According to PBE+D3(BJ), Sc on the Ti site in TiPBr (space group Pmmn, #59) (1 out of 8) (remark: doubtful: the average over energy may be far from the value at the Fermi level itself, and can even change the other way) has a DOS within ~0.4 eV of E_F of 0.265 states/eV per atom.